Relaxed structures from a DFT study of interstitial Cl near the interface of HfO2/SiO2 on Si(001) (model 2)

They can include metastable forms and reference structures, such as a clean host or a free molecule. Learned potentials proposed many of the starting structures, and made any amorphous part.

A periodic cell (ClH4Hf33O130Si122, charge -1), relaxed in r2SCAN:
290
Lattice="10.8885 0 0 0 10.8885 0 -0.2638 -0.329 39.0348" pbc="T T T"
O 7.914 7.909 0.204
O 2.696 8.034 0.275
O 2.65 2.502 0.366
Si 8.984 9.105 0.541
Si 7.34 1.57 0.619
Si 1.611 6.854 0.601
Si 8.954 3.385 0.704
Si 6.791 6.809 0.664
Si 3.812 9.146 0.739
Si 1.554 1.359 0.76
Si 3.737 3.65 0.76
Si 10.743 7.978 1.741
Si 5.448 2.471 1.843
Si 8.001 5.181 1.897
Si 10.749 2.488 1.955
Si 2.611 5.261 2.038
Si 8.075 10.705 2.028
Si 5.341 7.984 2.072
Si 2.657 10.678 2.064
Si 9.432 6.588 3.195
Si 4.081 1.163 3.316
Si 1.196 3.901 3.327
Si 6.673 3.865 3.317
Si 1.192 9.291 3.268
Si 9.496 1.101 3.382
Si 3.997 6.581 3.393
Si 6.677 9.388 3.388
Si 2.647 2.537 4.63
Si 8.091 7.96 4.624
Si 8.078 2.507 4.658
Si 5.346 5.21 4.72
Si 10.748 5.271 4.669
Si 2.582 7.961 4.659
Si 10.821 10.639 4.727
Si 5.336 10.711 4.762
Si 1.309 1.157 6.016
Si 9.413 3.887 6.031
Si 1.244 6.607 6.035
Si 6.727 6.605 6.016
Si 3.942 9.32 6.046
Si 6.726 1.183 6.066
Si 3.969 3.875 6.066
Si 9.426 9.3 6.055
Si 5.364 2.538 7.421
Si 10.813 2.522 7.361
Si 2.61 5.26 7.402
Si 8.066 5.253 7.397
Si 5.338 7.955 7.374
Si 10.793 7.956 7.416
Si 2.621 10.694 7.419
Si 8.07 10.688 7.405
Si 9.445 1.176 8.742
Si 6.699 9.312 8.745
Si 4.003 1.162 8.752
Si 1.258 3.889 8.75
Si 6.718 3.916 8.787
Si 3.978 6.618 8.773
Si 9.424 6.601 8.765
Si 1.254 9.33 8.777
Si 2.651 2.543 10.085
Si 8.127 2.569 10.125
Si 10.772 5.237 10.116
Si 5.345 5.271 10.144
Si 8.065 7.963 10.12
Si 5.353 10.679 10.098
Si 10.749 10.672 10.114
Si 2.628 7.99 10.153
Si 1.256 1.172 11.373
Si 6.752 1.158 11.395
Si 4.004 3.883 11.49
Si 1.218 6.607 11.466
Si 6.72 6.625 11.512
Si 9.388 9.321 11.518
Si 4.01 9.361 11.514
Si 9.462 3.928 11.568
Si 0.013 2.51 12.817
Si 5.435 2.485 12.771
Si 2.596 5.262 12.798
Si 8.028 10.732 12.849
Si 2.582 10.764 12.77
Si 8.045 5.285 12.942
Si 10.733 7.933 12.873
Si 5.413 8.028 12.884
Si 3.959 1.246 14.104
Si 9.482 1.179 14.126
Si 3.992 6.621 14.108
Si 1.255 9.355 14.102
Si 1.361 3.846 14.242
Si 6.717 3.805 14.252
Si 6.656 9.48 14.336
Si 9.339 6.686 14.383
Si 4.949 4.893 15.33
Si 3.379 3.115 15.439
Si 10.54 4.929 15.407
Si 2.796 8.167 15.385
Si 10.647 10.537 15.448
Si 8.37 2.657 15.557
Si 4.866 10.544 15.565
Si 8.271 8.466 15.716
O 9.418 3.857 15.914
O 3.863 9.293 15.918
O 9.528 9.469 16.021
H 0.413 0.287 16.622
O 2.059 7.469 16.649
H 5.252 5.242 16.747
O 0.456 5.324 16.744
O 5.04 0.412 17.005
O 8.047 1.891 16.953
O 3.787 2.716 17.003
O 7.545 8.338 17.19
Si 1.182 6.475 17.562
Si 4.641 1.697 17.934
O 0.006 7.342 18.236
Si 7.606 1.476 18.468
O 7.55 10.728 18.514
O 6.081 2.089 18.606
O 2.157 5.654 18.562
Si 7.574 9.116 18.631
O 3.865 7.507 19.095
O 3.584 1.525 19.174
O 8.914 8.653 19.408
O 4.211 10.023 19.436
O 6.329 8.536 19.517
O 8.649 2.057 19.561
Si 10.344 7.921 19.636
Si 3.079 6.241 19.745
Si 4.758 8.586 19.911
Si 3.639 0.369 20.281
O 4.213 5.245 20.273
O 0.587 8.804 20.3
O 10.462 3.861 20.572
O 9.948 6.629 20.596
Si 9.654 2.452 20.827
O 6.816 5.836 20.816
O 2.019 6.607 20.939
O 2.223 -0.086 20.966
O 10.74 1.204 21.003
Si 5.436 5.173 21.334
O 4.577 0.738 21.526
O 4.264 8.411 21.457
O 5.565 3.618 21.705
O 6.98 10.494 21.701
Hf 8.28 6.732 21.784
Hf 1.94 8.554 21.774
Si 1.014 0.591 21.943
Hf 0.269 5.285 21.861
O 8.78 2.505 22.196
O 9.129 8.671 22.218
Si 5.716 0.263 22.531
O 6.853 8.014 22.69
Si 7.743 9.413 22.66
O 0.662 10.066 22.706
O 5.098 5.83 22.83
O 1.682 1.62 22.941
O 9.253 5.48 22.88
O 0.578 7.42 23.001
O 0.039 3.721 23.05
O 2.053 5.086 23.153
O 6.144 1.534 23.449
O 2.934 8.266 23.563
Hf 5.439 3.541 23.651
Hf 4.94 7.771 23.674
O 5.433 10.037 23.706
Hf 9.164 3.379 23.952
O 8.234 10.165 24.006
Hf 1.662 3.244 24.137
Hf 10.36 8.945 24.098
O 3.704 2.793 24.292
O 7.242 4.036 24.262
Hf 1.96 6.63 24.51
O 8.946 7.812 25.03
Hf 6.755 0.419 25.224
O -0.078 2.474 25.233
O 3.832 6.596 25.186
O 8.314 1.91 25.275
O 6.163 7.557 25.33
O 0.64 5.292 25.354
O 0.115 10.333 25.45
O 0.656 7.895 25.641
O 5.234 4.382 25.824
O 9.119 4.543 25.923
O 5.874 1.977 26.11
O 2.104 3.441 26.137
Hf 9.969 6.407 26.158
Hf 9.843 0.9 26.329
Hf 3.938 2.681 26.413
Hf 7.195 3.656 26.392
O 5.759 10.072 26.451
O 8.258 10.506 26.525
Hf 7.452 8.595 26.565
Hf 5.171 6.289 26.777
Hf 0.272 3.775 27.041
O 3.314 0.896 27.15
Hf 1.255 9.535 27.206
O 3.111 8.737 27.298
O 6.866 5.28 27.505
O 8.922 7.561 27.545
O 9.763 2.414 27.698
O 0.096 0.135 27.907
O -0.125 5.622 27.881
O 6.155 7.819 27.901
O 3.785 6.133 28.212
Hf 4.553 10.057 28.155
O 7.273 2.841 28.28
O 3.924 3.389 28.285
O 1.162 2.716 28.495
O 0.73 8.125 28.515
Hf 2.857 1.735 29.134
O 6.493 10.062 29.103
Hf 2.708 7.647 29.241
O 2.379 10.279 29.166
O 4.679 0.842 29.322
Hf 9.912 7.153 29.343
O 8.654 0.701 29.5
Hf 6.661 1.286 29.498
Hf 10.512 1.453 29.492
Hf 7.176 4.498 29.558
O 8.909 5.422 29.737
O 4.396 8.592 29.709
Hf 4.107 4.701 29.941
O 5.924 6.022 29.878
Hf 6.341 8.101 30.026
O 8.487 8.381 30.181
O 5.679 3.128 30.254
O 1.479 1.29 30.55
O 2.659 5.977 30.454
O 2.906 3.223 30.69
O 10.511 10.492 30.794
O -0.188 6.47 31.041
O 1.839 8.258 31.046
O 10.484 2.873 31.054
Hf 1.652 10.239 31.213
Hf 8.521 10.356 31.214
O 7.183 1.197 31.393
O 7.815 3.866 31.413
Hf 9.696 4.704 31.594
O 6.697 9.403 31.709
O 5.02 4.818 31.934
O 3.421 10.519 32.049
Hf 1.5 2.755 32.092
Hf 1.561 6.548 32.219
Hf 6.085 2.79 32.338
O 5.659 7.353 32.286
O 0.831 4.605 32.483
O 1.123 0.653 32.931
Si 4.824 6.061 32.945
O 5.335 1.108 33.138
Si 6.205 8.694 33.089
O 3.306 6.486 33.161
O 8.881 10.383 33.201
O 9.068 5.346 33.346
Si 4.258 -0.028 33.388
Cl 3.544 3.187 33.532
O 0.602 7.58 33.611
O 5.038 9.487 33.856
O 6.637 3.457 34.104
O 7.46 8.415 34.082
O 5.591 5.875 34.349
Si 1.617 0.852 34.458
O 1.166 2.48 34.483
Si 8.572 9.543 34.541
O 3.145 0.342 34.57
Si 9.178 5.202 34.932
Si 6.354 4.667 35.104
Si 0.035 7.655 35.098
O 9.937 8.942 35.2
O 9.993 3.838 35.304
O 10.002 6.419 35.574
O 0.813 0.254 35.734
Si 0.626 3.491 35.664
O 7.763 5.182 35.703
O 1.53 4.81 35.821
O 7.869 10.348 35.792
O 1.317 7.511 36.128
O 5.41 4.315 36.374
Si 1.851 6.108 36.753
Si 0.232 1.005 37.048
O 0.678 2.567 36.999
O 3.463 6.13 36.976
O 9.516 0.972 37.122
Si 8.317 -0.103 37.271
Si 4.631 5.134 37.505
O 7.097 0.606 38.111
O 1.071 5.848 38.177
O 8.931 9.546 38.152
O 0.823 0.33 38.395
H 9.069 3.447 38.356
O 3.948 3.995 38.415
O 5.697 5.984 38.394
H 4.172 9.416 38.566

A periodic cell (ClH4Hf33O130Si122, charge -1), relaxed in r2SCAN:
290
Lattice="10.8885 0 0 0 10.8885 0 -0.2638 -0.329 39.0348" pbc="T T T"
O 7.947 8.003 0.215
O 2.743 8.073 0.25
O 2.631 2.638 0.351
Si 7.344 1.627 0.608
Si 1.651 6.898 0.57
Si 9.024 9.19 0.554
Si 1.541 1.472 0.673
Si 8.949 3.449 0.693
Si 6.812 6.912 0.661
Si 3.835 9.21 0.714
Si 3.741 3.737 0.801
Si 10.774 8.029 1.719
Si 5.449 2.52 1.835
Si 10.749 2.555 1.938
Si 7.998 5.249 1.878
Si 2.639 10.76 1.983
Si 8.086 10.775 2.032
Si 2.606 5.331 2.068
Si 5.35 8.061 2.076
Si 9.442 6.647 3.175
Si 1.21 9.362 3.234
Si 4.065 1.212 3.285
Si 6.675 3.926 3.301
Si 1.185 3.96 3.329
Si 9.504 1.172 3.376
Si 4.006 6.654 3.396
Si 6.687 9.455 3.39
Si 2.645 2.589 4.615
Si 8.08 2.572 4.649
Si 2.587 8.035 4.648
Si 8.1 8.016 4.612
Si 5.35 5.266 4.712
Si 10.74 5.329 4.665
Si 10.829 10.693 4.707
Si 5.325 10.772 4.747
Si 1.312 1.206 6.006
Si 6.722 1.24 6.05
Si 9.411 3.943 6.03
Si 1.246 6.668 6.019
Si 6.734 6.657 6.006
Si 3.947 9.378 6.044
Si 9.435 9.353 6.041
Si 3.971 3.926 6.052
Si 5.363 2.589 7.411
Si 10.813 2.569 7.351
Si 2.609 5.311 7.387
Si 8.064 5.303 7.395
Si 5.341 8.004 7.365
Si 10.795 8.006 7.406
Si 2.622 10.745 7.414
Si 8.068 10.738 7.387
Si 4.006 1.209 8.746
Si 9.444 1.221 8.73
Si 1.26 3.935 8.739
Si 6.703 9.358 8.735
Si 6.717 3.961 8.782
Si 9.428 6.649 8.758
Si 3.98 6.662 8.762
Si 1.256 9.375 8.77
Si 2.651 2.586 10.078
Si 8.126 2.609 10.117
Si 5.342 5.311 10.138
Si 10.773 5.278 10.108
Si 2.629 8.031 10.145
Si 8.065 8.006 10.112
Si 5.353 10.721 10.091
Si 10.747 10.712 10.105
Si 1.257 1.207 11.365
Si 6.753 1.196 11.39
Si 4.003 3.921 11.484
Si 1.22 6.644 11.459
Si 6.721 6.662 11.504
Si 4.012 9.398 11.508
Si 9.389 9.358 11.512
Si 9.463 3.964 11.56
Si 2.58 -0.092 12.766
Si 0.012 2.541 12.81
Si 5.434 2.519 12.766
Si 2.594 5.293 12.794
Si 8.026 10.765 12.844
Si 8.042 5.316 12.935
Si 10.734 7.966 12.866
Si 5.411 8.058 12.878
Si 9.483 1.207 14.122
Si 3.962 1.274 14.102
Si 3.993 6.647 14.105
Si 1.255 9.383 14.101
Si 1.362 3.87 14.236
Si 6.717 3.834 14.251
Si 6.659 9.505 14.331
Si 9.341 6.712 14.373
Si 4.949 4.919 15.332
Si 3.381 3.137 15.445
Si 10.537 4.949 15.395
Si 2.797 8.191 15.382
Si 10.645 10.563 15.446
Si 8.369 2.679 15.556
Si 4.869 10.565 15.556
Si 8.275 8.485 15.708
O 9.415 3.881 15.917
O 3.864 9.317 15.915
O 9.526 9.495 16.023
H 0.408 0.313 16.622
O 0.46 5.343 16.729
H 5.252 5.271 16.748
O 2.069 7.492 16.657
O 5.047 0.425 17.002
O 8.046 1.906 16.953
O 3.788 2.731 17.012
O 7.555 8.338 17.188
Si 1.193 6.484 17.552
Si 4.643 1.704 17.933
O 0.015 7.34 18.239
Si 7.605 1.472 18.46
O 2.162 5.646 18.547
O 7.553 10.724 18.51
O 6.083 2.088 18.614
Si 7.582 9.111 18.628
O 3.895 7.466 19.094
O 3.589 1.508 19.174
O 8.916 8.642 19.416
O 4.195 9.992 19.426
O 6.338 8.532 19.521
O 8.65 2.036 19.563
Si 10.345 7.905 19.639
Si 3.089 6.208 19.734
Si 4.765 8.564 19.905
Si 3.641 0.346 20.272
O 4.209 5.197 20.27
O 0.586 8.784 20.315
O 10.462 3.821 20.584
O 9.95 6.605 20.593
Si 9.649 2.413 20.832
O 6.811 5.795 20.819
O 2.032 6.581 20.93
O 2.227 -0.106 20.968
O 10.734 1.165 21.015
Si 5.431 5.128 21.331
O 4.585 0.703 21.517
O 4.264 8.39 21.453
O 5.561 3.576 21.716
O 6.988 10.474 21.727
Hf 8.278 6.705 21.771
Hf 1.956 8.52 21.762
Si 1.018 0.56 21.948
Hf 0.261 5.246 21.862
O 8.771 2.461 22.202
O 9.13 8.65 22.234
Si 5.706 0.228 22.541
O 6.846 7.979 22.676
Si 7.738 9.377 22.676
O 0.679 10.033 22.718
O 5.089 5.788 22.827
O 1.675 1.597 22.948
O 9.234 5.447 22.873
O 0.585 7.376 22.988
O 0.016 3.696 23.071
O 2.05 5.036 23.135
O 6.113 1.496 23.476
O 2.935 8.215 23.56
Hf 5.421 3.509 23.662
Hf 4.939 7.73 23.663
O 5.411 9.995 23.707
Hf 9.141 3.326 23.96
Hf 10.392 8.89 24.089
O 8.187 10.098 24.053
Hf 1.641 3.213 24.154
O 3.69 2.774 24.328
O 7.222 3.985 24.291
Hf 1.968 6.579 24.497
O 8.958 7.744 24.985
Hf 6.722 0.37 25.247
O -0.102 2.416 25.237
O 3.829 6.54 25.191
O 8.291 1.854 25.292
O 0.656 5.216 25.337
O 6.163 7.491 25.305
O 0.119 10.274 25.471
O 0.664 7.829 25.619
O 5.226 4.331 25.861
O 9.109 4.482 25.934
Hf 9.984 6.341 26.118
O 5.848 1.922 26.151
O 2.075 3.368 26.166
Hf 9.829 0.836 26.329
Hf 3.918 2.652 26.449
Hf 7.184 3.583 26.424
Hf 7.49 8.53 26.492
O 5.748 9.999 26.456
O 8.245 10.455 26.549
Hf 5.167 6.237 26.779
Hf 0.25 3.712 27.053
O 3.272 0.862 27.16
Hf 1.285 9.514 27.233
O 3.132 8.694 27.298
O 8.947 7.496 27.482
O 6.846 5.203 27.551
O 9.74 2.344 27.708
O 0.058 0.072 27.935
O -0.123 5.568 27.86
O 6.242 7.731 27.867
O 3.815 6.082 28.241
Hf 4.541 10.034 28.161
O 7.251 2.766 28.319
O 3.868 3.356 28.342
O 1.132 2.692 28.541
O 0.766 8.075 28.5
O 6.465 10.038 29.122
Hf 2.829 1.685 29.163
O 2.385 10.243 29.157
O 4.667 0.839 29.295
Hf 9.942 7.114 29.29
Hf 2.733 7.602 29.259
Hf 10.486 1.385 29.501
O 8.619 0.692 29.62
Hf 6.625 1.232 29.578
Hf 7.173 4.445 29.567
O 8.891 5.407 29.739
O 4.441 8.527 29.668
Hf 6.391 8.034 29.93
Hf 4.096 4.623 30.019
O 5.902 5.946 30.002
O 8.548 8.379 30.042
O 5.674 3.116 30.294
O 1.428 1.219 30.53
O 2.692 5.949 30.505
O 2.917 3.134 30.823
O 10.517 10.438 30.863
O -0.17 6.473 31.001
O 10.445 2.826 31.075
O 1.872 8.239 31.05
Hf 8.544 10.261 31.242
Hf 1.694 10.221 31.296
O 7.843 3.787 31.41
O 7.026 1.051 31.514
Hf 9.693 4.733 31.587
O 6.844 9.099 31.669
O 3.588 10.36 31.82
Hf 1.357 2.698 32.066
O 4.903 4.632 32.159
Hf 1.546 6.548 32.237
Hf 6.124 2.78 32.364
O 0.789 4.621 32.446
O 5.508 7.278 32.522
O 1.415 0.785 32.954
O 4.748 1.478 33
Si 4.744 5.942 33.13
Si 6.281 8.593 33.111
Si 4.251 -0.049 33.215
O 8.959 5.538 33.22
O 8.823 10.333 33.226
O 3.201 6.293 33.306
O 0.612 7.659 33.582
O 5.38 9.77 33.706
O 7.503 8.312 34.144
O 6.597 3.329 34.195
O 1.444 2.696 34.257
O 3.123 -0.181 34.376
O 5.532 5.724 34.509
Si 1.993 0.993 34.593
Si 8.561 9.506 34.59
Si 9.208 5.27 34.785
O 10.123 3.924 34.877
Si 0.069 7.712 35.087
Si 6.401 4.552 35.208
O 9.961 8.984 35.233
Si 0.719 3.617 35.433
O 10.022 6.455 35.492
O 0.807 0.447 35.588
O 7.858 5.094 35.644
O 1.557 4.954 35.707
O 7.833 10.303 35.823
Cl 3.374 1.945 36.05
O 1.343 7.579 36.117
O 5.568 4.278 36.565
Si 1.916 6.172 36.71
O 0.526 2.756 36.79
Si 0.206 1.169 36.9
O 3.535 6.157 36.892
O 9.491 1.032 36.996
Si 8.331 -0.054 37.26
Si 4.694 5.213 37.536
O 7.118 0.656 38.106
O 1.155 5.886 38.14
O 8.991 9.643 38.176
O 0.801 0.542 38.276
H 9.072 3.497 38.344
O 5.726 6.157 38.365
O 3.978 4.183 38.529
H 4.213 9.463 38.544

A periodic cell (ClH4Hf33O130Si122, net moment 1 μB), relaxed in r2SCAN:
290
Lattice="10.8885 0 0 0 10.8885 0 -0.2638 -0.329 39.0348" pbc="T T T"
O 7.912 7.912 0.216
O 2.694 8.042 0.281
O 2.652 2.505 0.379
Si 8.982 9.111 0.523
Si 7.345 1.577 0.596
Si 6.785 6.809 0.65
Si 1.611 6.858 0.582
Si 1.554 1.358 0.746
Si 8.961 3.395 0.68
Si 3.737 3.656 0.749
Si 3.814 9.154 0.72
Si 10.744 7.984 1.743
Si 5.454 2.472 1.843
Si 10.748 2.497 1.948
Si 8.004 5.182 1.891
Si 2.609 5.27 2.038
Si 8.075 10.715 2.025
Si 5.338 7.991 2.067
Si 2.661 10.68 2.061
Si 9.431 6.591 3.185
Si 4.083 1.167 3.306
Si 1.197 3.905 3.316
Si 6.675 3.871 3.309
Si 1.192 9.298 3.261
Si 9.495 1.111 3.373
Si 3.996 6.589 3.385
Si 6.68 9.391 3.375
Si 2.648 2.541 4.63
Si 8.092 7.963 4.625
Si 8.077 2.515 4.662
Si 5.347 5.215 4.718
Si 10.748 5.277 4.668
Si 2.581 7.969 4.663
Si 10.82 10.646 4.725
Si 5.34 10.717 4.761
Si 1.306 1.162 6.012
Si 9.414 3.894 6.028
Si 1.242 6.612 6.032
Si 6.725 6.61 6.012
Si 3.945 9.328 6.042
Si 9.426 9.306 6.049
Si 6.726 1.188 6.064
Si 3.97 3.882 6.06
Si 5.363 2.545 7.424
Si 10.813 2.528 7.365
Si 2.61 5.265 7.405
Si 8.066 5.26 7.401
Si 5.338 7.961 7.378
Si 10.791 7.961 7.419
Si 2.621 10.701 7.42
Si 8.071 10.692 7.409
Si 9.444 1.183 8.741
Si 6.699 9.318 8.745
Si 4.002 1.168 8.751
Si 1.257 3.896 8.75
Si 6.718 3.921 8.786
Si 3.978 6.624 8.772
Si 9.423 6.608 8.766
Si 1.255 9.335 8.775
Si 2.651 2.55 10.091
Si 8.126 2.574 10.131
Si 10.772 5.244 10.122
Si 5.346 5.277 10.148
Si 8.062 7.97 10.128
Si 5.353 10.687 10.103
Si 10.751 10.678 10.118
Si 2.627 7.995 10.158
Si 1.255 1.179 11.375
Si 6.75 1.165 11.398
Si 4.004 3.891 11.49
Si 1.216 6.615 11.469
Si 6.718 6.631 11.517
Si 9.388 9.329 11.519
Si 4.009 9.367 11.514
Si 9.46 3.934 11.57
Si 0.012 2.515 12.826
Si 5.434 2.495 12.78
Si 2.596 5.268 12.804
Si 2.582 10.771 12.778
Si 10.732 7.94 12.881
Si 5.408 8.034 12.893
Si 8.026 10.739 12.857
Si 8.045 5.292 12.951
Si 9.482 1.184 14.132
Si 3.959 1.252 14.106
Si 3.989 6.626 14.116
Si 1.254 9.364 14.105
Si 1.367 3.846 14.242
Si 6.717 3.813 14.258
Si 6.655 9.484 14.338
Si 9.339 6.693 14.386
Si 4.953 4.904 15.343
Si 10.545 4.933 15.413
Si 2.788 8.172 15.4
Si 3.386 3.121 15.454
Si 10.649 10.544 15.46
Si 8.369 2.66 15.572
Si 4.864 10.55 15.578
Si 8.269 8.472 15.731
O 9.42 3.862 15.906
O 3.862 9.298 15.912
O 9.529 9.473 16.014
H 0.416 0.295 16.632
O 0.476 5.324 16.733
O 2.039 7.484 16.654
H 5.26 5.257 16.756
O 5.035 0.425 17.004
O 8.042 1.893 16.956
O 3.791 2.722 17.008
O 7.538 8.344 17.19
Si 1.181 6.476 17.578
Si 4.64 1.703 17.953
O -0.012 7.32 18.241
Si 7.607 1.476 18.481
O 7.54 10.73 18.504
O 6.083 2.095 18.608
O 2.172 5.654 18.554
Si 7.571 9.118 18.643
O 3.861 7.514 19.085
O 3.579 1.528 19.178
O 8.921 8.665 19.394
O 4.216 10.033 19.425
O 6.324 8.534 19.513
O 8.655 2.055 19.559
Si 10.337 7.914 19.648
Si 3.086 6.244 19.747
Si 4.751 8.591 19.908
Si 3.636 0.367 20.287
O 4.228 5.254 20.263
O 0.592 8.795 20.29
O 10.461 3.865 20.565
O 9.934 6.627 20.605
Si 9.659 2.457 20.834
O 6.827 5.83 20.824
O 2.02 6.601 20.933
O 2.219 -0.09 20.961
O 10.742 1.207 21.006
Si 5.441 5.175 21.338
O 4.253 8.418 21.45
O 4.578 0.736 21.525
O 5.559 3.619 21.706
O 6.976 10.487 21.694
Hf 8.28 6.72 21.814
Hf 1.938 8.549 21.779
Si 1.013 0.587 21.945
Hf 0.272 5.279 21.871
O 8.774 2.509 22.194
O 9.125 8.664 22.21
Si 5.716 0.258 22.531
O 6.851 8.011 22.695
Si 7.743 9.41 22.657
O 0.658 10.059 22.7
O 5.098 5.837 22.828
O 1.69 1.607 22.945
O 9.268 5.469 22.901
O 0.046 3.7 23.038
O 0.578 7.414 22.998
O 2.052 5.082 23.152
O 6.149 1.528 23.445
O 2.933 8.261 23.562
Hf 5.443 3.529 23.653
Hf 4.94 7.768 23.683
O 5.433 10.032 23.705
Hf 9.17 3.376 23.955
O 8.24 10.165 23.998
Hf 1.666 3.237 24.137
Hf 10.358 8.943 24.1
O 3.706 2.785 24.292
O 7.246 4.032 24.26
Hf 1.96 6.626 24.513
O 8.943 7.807 25.025
Hf 6.759 0.414 25.224
O -0.075 2.47 25.233
O 3.83 6.593 25.189
O 8.317 1.905 25.274
O 0.636 5.286 25.348
O 6.163 7.551 25.334
O 0.117 10.329 25.448
O 0.654 7.89 25.639
O 5.235 4.378 25.821
O 9.119 4.536 25.924
O 5.875 1.974 26.102
O 2.108 3.441 26.136
Hf 9.967 6.401 26.154
Hf 9.846 0.896 26.328
Hf 3.939 2.677 26.412
Hf 7.196 3.652 26.391
O 5.763 10.068 26.451
O 8.262 10.499 26.52
Hf 7.451 8.591 26.569
Hf 5.17 6.282 26.779
Hf 0.275 3.772 27.04
O 3.315 0.892 27.151
Hf 1.256 9.53 27.206
O 3.113 8.731 27.299
O 6.866 5.274 27.507
O 8.922 7.555 27.544
O 9.765 2.41 27.697
O 0.098 0.13 27.906
O -0.123 5.62 27.878
O 6.153 7.814 27.903
O 3.785 6.126 28.216
Hf 4.555 10.05 28.154
O 7.273 2.834 28.279
O 3.927 3.383 28.286
O 1.165 2.713 28.494
O 0.732 8.12 28.516
Hf 2.859 1.73 29.131
O 6.497 10.055 29.103
Hf 2.71 7.642 29.241
O 2.379 10.272 29.166
O 4.68 0.834 29.322
Hf 9.915 7.143 29.339
O 8.655 0.696 29.497
Hf 6.66 1.28 29.495
Hf 10.514 1.45 29.487
Hf 7.178 4.492 29.556
O 8.913 5.411 29.735
O 4.396 8.588 29.711
Hf 4.109 4.696 29.941
O 5.925 6.014 29.883
Hf 6.34 8.093 30.024
O 8.487 8.374 30.177
O 5.68 3.124 30.256
O 1.478 1.286 30.546
O 2.662 5.972 30.459
O 2.908 3.218 30.691
O 10.512 10.485 30.791
O -0.191 6.466 31.044
O 1.839 8.252 31.048
O 10.486 2.872 31.051
Hf 1.652 10.233 31.206
Hf 8.522 10.344 31.198
O 7.18 1.19 31.391
O 7.815 3.863 31.417
Hf 9.696 4.697 31.595
O 6.697 9.393 31.709
O 5.017 4.809 31.941
Hf 1.501 2.752 32.083
O 3.418 10.519 32.051
Hf 1.56 6.541 32.215
Hf 6.091 2.783 32.333
O 5.65 7.346 32.293
O 0.829 4.6 32.486
O 1.12 0.651 32.928
Si 4.817 6.053 32.949
O 5.333 1.108 33.144
Si 6.199 8.689 33.087
O 3.299 6.476 33.175
O 8.886 10.374 33.192
Si 4.257 -0.03 33.388
O 9.072 5.333 33.356
Cl 3.533 3.183 33.542
O 0.595 7.575 33.611
O 5.037 9.485 33.859
O 6.644 3.448 34.106
O 7.453 8.411 34.086
O 5.584 5.867 34.356
Si 1.616 0.846 34.451
O 1.154 2.47 34.492
Si 8.571 9.537 34.525
O 3.142 0.335 34.575
Si 9.177 5.197 34.94
Si 6.358 4.66 35.096
Si 0.026 7.652 35.093
O 9.926 8.936 35.208
O 9.988 3.835 35.335
O 10.004 6.413 35.586
O 0.809 0.245 35.732
Si 0.625 3.484 35.666
O 7.76 5.18 35.712
O 1.535 4.801 35.824
O 7.871 10.357 35.778
O 1.312 7.513 36.129
O 5.415 4.306 36.375
Si 1.847 6.108 36.734
Si 0.236 1.003 37.038
O 0.686 2.563 37.01
O 3.458 6.134 36.98
O 9.518 0.977 37.139
Si 8.318 -0.098 37.249
Si 4.63 5.136 37.486
O 7.095 0.604 38.103
O 8.922 9.549 38.144
O 1.072 5.848 38.172
H 9.079 3.468 38.338
O 0.824 0.324 38.393
O 3.952 4.001 38.415
O 5.691 5.988 38.388
H 4.172 9.421 38.547
